Computed values

At the LAK on r2SCAN geometries level, the O atom (of those within 4 Å) whose 1s level changes most at an O vacancy (charge +2) in amorphous In-Zn-O with In:Zn = 1:5 (remark: such values missed their lab check; a learned potential made the glass; some sites aren't minima in HSE06; some sites include a lasting rearrangement of the glass) shows a size of the quadrupole coupling C_Q of ¹⁷O (mean over the 9 sites where it's bonded to 4 Zn) of 1.99 MHz.
At the LAK on r2SCAN geometries level, the O atom (of those within 4 Å) whose 1s level changes most at an O vacancy holding one H (charge -1; with two electrons trapped on metals) in amorphous Ga-Zn-O with Ga:Zn = 5:1 (remark: such values missed their lab check; a learned potential made the glass; some sites include a lasting rearrangement of the glass) shows a size of the quadrupole coupling C_Q of ¹⁷O (mean over 27 sites) of 4.58 MHz, a size of the quadrupole coupling C_Q of ¹⁷O (lowest of 27 sites) of 2.02 MHz, a size of the quadrupole coupling C_Q of ¹⁷O (highest of 27 sites) of 6.38 MHz, a scatter (1σ) of the size of the quadrupole coupling C_Q of ¹⁷O (over 27 sites) of 1.02 MHz, a size of the quadrupole coupling C_Q of ¹⁷O (mean over the 4 sites where it's bonded to 2 Ga) of 5.75 MHz and a size of the quadrupole coupling C_Q of ¹⁷O (mean over the 4 sites where it's bonded to 2 Ga and 1 Zn) of 4.43 MHz.